Computed values

r²SCAN+rVV10 run on magnesium-doped HfO2, antipolar orthorhombic phase (Pbca), 3.12% of cation sites doped, 1.56% of oxygen sites vacant as compensation, in-plane lattice fixed to the polar phase's (111) plane at -3% biaxial strain, most stable orientation of this phase, one Hf31MgO63 special quasirandom structure (remark: not checked against measurements) finished: shortest pseudocubic lattice parameter = 4.945 angstrom, median of the three pseudocubic lattice parameters = 5.009 angstrom, length of the longest pseudocubic cell edge = 5.157 angstrom
LDA run on P21/c monoclinic phase of HfO2 with Ca dopants at 3.12% of cation sites and charge-neutralizing O vacancies at 1.56% of sites, in-plane lattice fixed to the polar phase's (111) plane at +2% biaxial strain, most stable orientation of this phase, one Hf31CaO63 special quasirandom structure (remark: not checked against measurements) finished: shortest pseudocubic lattice parameter = 4.895 angstrom, median of the three pseudocubic lattice parameters = 5.054 angstrom, length of the longest pseudocubic cell edge = 5.267 angstrom
LDA run on P42/nmc Si:HfO2 (12.5% Si on the cation sublattice, dopants filling adjacent (100) cation planes in sequence, indexed in the polar-phase cell), variable-cell relaxation to zero stress, Hf28Si4O64 supercell (remark: not checked against measurements; the tetragonal cell is distorted, and is tetragonal only on average) finished: shortest pseudocubic lattice parameter = 4.995 angstrom, median of the three pseudocubic lattice parameters = 5.029 angstrom, length of the longest pseudocubic cell edge = 5.063 angstrom
PBEsol run on P21/c monoclinic phase of HfO2 with Sr dopants at 6.25% of cation sites and charge-neutralizing O vacancies at 3.12% of sites, σ = 0, single SQS configuration, Hf30Sr2O62 (remark: not checked against measurements) finished: shortest pseudocubic lattice parameter = 5.134 angstrom, median of the three pseudocubic lattice parameters = 5.183 angstrom, length of the longest pseudocubic cell edge = 5.313 angstrom
r2SCAN run on P21/c ZrO2 co-doped with 3.12% La and 3.12% Al on the cation sublattice, charge-compensated by vacancies on 1.56% of O sites, σ = 0, single SQS configuration, Zr30LaAlO63 (remark: not checked against measurements) finished: shortest pseudocubic lattice parameter = 5.157 angstrom, median of the three pseudocubic lattice parameters = 5.209 angstrom, length of the longest pseudocubic cell edge = 5.345 angstrom
r²SCAN+rVV10 run on monoclinic (P21/c) ZrO2 with Sn on 37.5% of the cation sites, stress-free, one quasi-random Zr20Sn12O64 cell (remark: not checked against measurements; the monoclinic phase is strongly distorted) finished: shortest pseudocubic lattice parameter = 5.047 angstrom, median of the three pseudocubic lattice parameters = 5.151 angstrom, length of the longest pseudocubic cell edge = 5.471 angstrom
r²SCAN+rVV10 run on P21/c monoclinic phase of Hf0.5Zr0.5O2 with Gd dopants at 6.25% of cation sites and charge-neutralizing O vacancies at 1.56% of sites, in-plane lattice fixed to the polar phase's (001) plane at +1% biaxial strain, most stable orientation of this phase, one Hf15Zr15Gd2O63 special quasirandom structure (remark: not checked against measurements) finished: shortest pseudocubic lattice parameter = 5.108 angstrom, median of the three pseudocubic lattice parameters = 5.261 angstrom, length of the longest pseudocubic cell edge = 5.321 angstrom
r²SCAN+rVV10 run on non-polar orthorhombic (Pbcn) Hf0.5Zr0.5O2 with Ce on 6.25% of the cation sites, clamped to the polar phase's (001) plane at 0% biaxial strain, in its own lowest orientation, one quasi-random Hf15Zr15Ce2O64 cell (remark: not checked against measurements) finished: shortest pseudocubic lattice parameter = 5.067 angstrom, median of the three pseudocubic lattice parameters = 5.270 angstrom, length of the longest pseudocubic cell edge = 5.601 angstrom
LDA run on charge-compensated Gd-doped tetragonal ZrO2 (P42/nmc) with Gd on 12.5% of cation sites and vacancies on 3.12% of O sites, σ = 0, single SQS configuration, Zr28Gd4O62 (remark: not checked against measurements) finished: shortest pseudocubic lattice parameter = 5.078 angstrom, median of the three pseudocubic lattice parameters = 5.082 angstrom, length of the longest pseudocubic cell edge = 5.099 angstrom
r²SCAN+rVV10 run on P21/c Hf0.5Zr0.5O2 with 12.5% of the cations replaced by Al and 6.25% by W, σ = 0, single SQS configuration, Hf13Zr13Al4W2O64 (remark: not checked against measurements) finished: shortest pseudocubic lattice parameter = 5.072 angstrom, median of the three pseudocubic lattice parameters = 5.088 angstrom, length of the longest pseudocubic cell edge = 5.316 angstrom
LDA run on Hf0.5Zr0.5O2 (polar orthorhombic Pca2₁) doped with Mg on 3.12% of the cation sublattice and charge-balanced by vacancies on 1.56% of O sites, in-plane lattice fixed to the polar phase's (111) plane at 0% biaxial strain, most stable orientation of this phase, one Zr16Hf15MgO63 special quasirandom structure (remark: not checked against measurements) finished: shortest pseudocubic lattice parameter = 5.004 angstrom, median of the three pseudocubic lattice parameters = 5.023 angstrom, length of the longest pseudocubic cell edge = 5.189 angstrom
r²SCAN+rVV10 run on P21/c HfO2 with 12.5% of the cations replaced by La and 6.25% by Mo, σ = 0, single SQS configuration, Hf26La4Mo2O64 (remark: not checked against measurements; the monoclinic phase is strongly distorted) finished: shortest pseudocubic lattice parameter = 5.133 angstrom, median of the three pseudocubic lattice parameters = 5.191 angstrom, length of the longest pseudocubic cell edge = 5.467 angstrom
r²SCAN+rVV10 run on P21/c monoclinic phase of Hf0.5Zr0.5O2 with Sm dopants at 18.8% of cation sites and charge-neutralizing O vacancies at 4.69% of sites, σ = 0, single SQS configuration, Hf13Zr13Sm6O61 (remark: not checked against measurements) finished: shortest pseudocubic lattice parameter = 5.212 angstrom, median of the three pseudocubic lattice parameters = 5.233 angstrom, length of the longest pseudocubic cell edge = 5.348 angstrom
LDA run on gadolinium-doped HfO2, antipolar orthorhombic phase (Pbca), 6.25% of cation sites doped, 1.56% of oxygen sites vacant as compensation, σ = 0, single SQS configuration, Hf30Gd2O63 (remark: not checked against measurements) finished: shortest pseudocubic lattice parameter = 4.984 angstrom, median of the three pseudocubic lattice parameters = 5.027 angstrom, length of the longest pseudocubic cell edge = 5.193 angstrom
LDA run on silicon-doped ZrO2, monoclinic P21/c polymorph, 6.25% cation-site doping, in-plane lattice fixed to the polar phase's (001) plane at +1% biaxial strain, most stable orientation of this phase, one Zr30Si2O64 special quasirandom structure (remark: not checked against measurements) finished: shortest pseudocubic lattice parameter = 5.054 angstrom, median of the three pseudocubic lattice parameters = 5.144 angstrom, length of the longest pseudocubic cell edge = 5.289 angstrom
PBEsol run on barium-doped HfO2, antipolar orthorhombic phase (Pbca), 3.12% of cation sites doped, 1.56% of oxygen sites vacant as compensation, in-plane lattice fixed to the polar phase's (001) plane at -2% biaxial strain, most stable orientation of this phase, one Hf31BaO63 special quasirandom structure (remark: not checked against measurements) finished: shortest pseudocubic lattice parameter = 4.920 angstrom, median of the three pseudocubic lattice parameters = 5.144 angstrom, length of the longest pseudocubic cell edge = 5.252 angstrom
r2SCAN run on antipolar orthorhombic (Pbca) Hf0.5Zr0.5O2 with Ca on 3.12% of the cation sites and compensating vacancies on 1.56% of the O sites, clamped to the polar phase's (111) plane at -2% biaxial strain, in its own lowest orientation, one quasi-random Zr16Hf15CaO63 cell (remark: not checked against measurements) finished: shortest pseudocubic lattice parameter = 5.002 angstrom, median of the three pseudocubic lattice parameters = 5.070 angstrom, length of the longest pseudocubic cell edge = 5.221 angstrom
r2SCAN run on monoclinic Hf0.25Zr0.75O2 (P21/c) with uncompensated O vacancies on 3.12% of O sites, σ = 0, single SQS configuration, Zr24Hf8O62 (remark: not checked against measurements) finished: shortest pseudocubic lattice parameter = 5.141 angstrom, median of the three pseudocubic lattice parameters = 5.211 angstrom, length of the longest pseudocubic cell edge = 5.314 angstrom
r2SCAN run on tetragonal (P42/nmc) ZrO2 with Ce on 6.25% of the cation sites, clamped to the polar phase's (001) plane at -1% biaxial strain, in its own lowest orientation, one quasi-random Zr30Ce2O64 cell (remark: not checked against measurements) finished: shortest pseudocubic lattice parameter = 5.047 angstrom, median of the three pseudocubic lattice parameters = 5.135 angstrom, length of the longest pseudocubic cell edge = 5.252 angstrom
PBEsol run on Al/P-codoped Hf0.5Zr0.5O2 in the antipolar Pbca phase, 9.38 cation% Al and 9.38 cation% P, σ = 0, single SQS configuration, Hf13Zr13Al3P3O64 (remark: not checked against measurements) finished: shortest pseudocubic lattice parameter = 4.950 angstrom, median of the three pseudocubic lattice parameters = 5.111 angstrom, length of the longest pseudocubic cell edge = 5.199 angstrom
LDA run on P21/c Hf0.5Zr0.5O2 with 3.12% of the cations replaced by Sc and 3.12% by P, σ = 0, single SQS configuration, Hf15Zr15ScPO64 (remark: not checked against measurements) finished: shortest pseudocubic lattice parameter = 5.081 angstrom, median of the three pseudocubic lattice parameters = 5.123 angstrom, length of the longest pseudocubic cell edge = 5.255 angstrom
r²SCAN+rVV10 run on tetragonal (P42/nmc) ZrO2 with La on 12.5% of the cation sites, Ce on 6.25% of the cation sites and compensating vacancies on 3.12% of the O sites, stress-free, one quasi-random Zr26La4Ce2O62 cell (remark: not checked against measurements; the tetragonal cell is distorted, and is tetragonal only on average) finished: shortest pseudocubic lattice parameter = 5.182 angstrom, median of the three pseudocubic lattice parameters = 5.210 angstrom, length of the longest pseudocubic cell edge = 5.224 angstrom
HSE06 run on P21/c Hf0.5Zr0.5O2 with 6.25% of the cations replaced by Y and 6.25% by Ta, σ = 0, single SQS configuration, Hf14Zr14Y2Ta2O64 (remark: not checked against measurements) finished: shortest pseudocubic lattice parameter = 5.148 angstrom, median of the three pseudocubic lattice parameters = 5.191 angstrom, length of the longest pseudocubic cell edge = 5.321 angstrom
r2SCAN run on P21/c ZrO2 with 6.25% of the cations replaced by Lu and 6.25% by Ta, σ = 0, single SQS configuration, Zr28Lu2Ta2O64 (remark: not checked against measurements) finished: shortest pseudocubic lattice parameter = 5.152 angstrom, median of the three pseudocubic lattice parameters = 5.223 angstrom, length of the longest pseudocubic cell edge = 5.328 angstrom
PBEsol run on antipolar HfO2 (orthorhombic, Pbca, No. 61) with site occupancies of 6.25% Ta (cation) and 3.12% N (anion), σ = 0, single SQS configuration, Hf30Ta2O62N2 (remark: not checked against measurements) finished: shortest pseudocubic lattice parameter = 4.984 angstrom, median of the three pseudocubic lattice parameters = 5.044 angstrom, length of the longest pseudocubic cell edge = 5.210 angstrom
r²SCAN+rVV10 run on non-polar orthorhombic (Pbcn) HfO2 with Ce on 6.25% of the cation sites, with the dopants filling adjacent cation planes in turn, normal to the polar phase's b axis, variable-cell relaxation to zero stress, Hf30Ce2O64 supercell finished: shortest pseudocubic lattice parameter = 4.944 angstrom, median of the three pseudocubic lattice parameters = 5.217 angstrom, length of the longest pseudocubic cell edge = 5.702 angstrom
LDA run on titanium-doped Hf0.5Zr0.5O2, monoclinic P21/c polymorph, 6.25% cation-site doping, in-plane lattice fixed to the polar phase's (001) plane at -1% biaxial strain, most stable orientation of this phase, one Hf15Zr15Ti2O64 special quasirandom structure (remark: not checked against measurements) finished: shortest pseudocubic lattice parameter = 4.926 angstrom, median of the three pseudocubic lattice parameters = 5.134 angstrom, length of the longest pseudocubic cell edge = 5.245 angstrom
LDA run on P21/c HfO2 with 3.12% of the cations replaced by Ba and 6.25% by Nb, σ = 0, single SQS configuration, Hf29Nb2BaO64 (remark: not checked against measurements) finished: shortest pseudocubic lattice parameter = 5.063 angstrom, median of the three pseudocubic lattice parameters = 5.159 angstrom, length of the longest pseudocubic cell edge = 5.212 angstrom
PBEsol run on antimony-doped Hf0.5Zr0.5O2, antipolar orthorhombic phase (Pbca), 18.8% of cation sites doped, 4.69% of oxygen sites vacant as compensation, σ = 0, single SQS configuration, Hf13Zr13Sb6O61 (remark: not checked against measurements; the antipolar phase is strongly distorted) finished: shortest pseudocubic lattice parameter = 5.049 angstrom, median of the three pseudocubic lattice parameters = 5.123 angstrom, length of the longest pseudocubic cell edge = 5.294 angstrom
r²SCAN+rVV10 run on P21/c HfO2 with 6.25% of the cations replaced by Y and 6.25% by Nb, in-plane lattice fixed to the polar phase's (001) plane at +2% biaxial strain, most stable orientation of this phase, one Hf28Y2Nb2O64 special quasirandom structure (remark: not checked against measurements) finished: shortest pseudocubic lattice parameter = 5.125 angstrom, median of the three pseudocubic lattice parameters = 5.131 angstrom, length of the longest pseudocubic cell edge = 5.345 angstrom
PBEsol run on charge-compensated Be-doped tetragonal ZrO2 (P42/nmc) with Be on 3.12% of cation sites and vacancies on 1.56% of O sites, in-plane lattice fixed to the polar phase's (001) plane at 0% biaxial strain, most stable orientation of this phase, one Zr31BeO63 special quasirandom structure (remark: not checked against measurements; the tetragonal cell is distorted, and is tetragonal only on average) finished: shortest pseudocubic lattice parameter = 5.060 angstrom, median of the three pseudocubic lattice parameters = 5.069 angstrom, length of the longest pseudocubic cell edge = 5.253 angstrom
PBEsol run on P21/c monoclinic phase of Hf0.5Zr0.5O2 with Cr dopants at 6.25% of cation sites and charge-neutralizing O vacancies at 1.56% of sites, σ = 0, single SQS configuration, Hf15Zr15Cr2O63 (remark: not checked against measurements) finished: shortest pseudocubic lattice parameter = 5.107 angstrom, median of the three pseudocubic lattice parameters = 5.161 angstrom, length of the longest pseudocubic cell edge = 5.291 angstrom